Computed values

| formula | space group | case | functional | volume [Å³/atom] |
|---|---|---|---|---|
| AlIn₂BSb₄ | Cm | - | DFT (r2SCAN) | 29 |
| cobalt monoaluminide | R-3m | -0.5% biaxial strain parallel to (0001) | DFT (PBE) | 13 |
| In₂CdSe₂Te₂ | C2 | - | DFT (PBE) | 34 |
| Ga4Sb3P | P-43m | -0.5% biaxial strain in the (001) plane | PET-OMat-S (machine-learned potential) | 27 |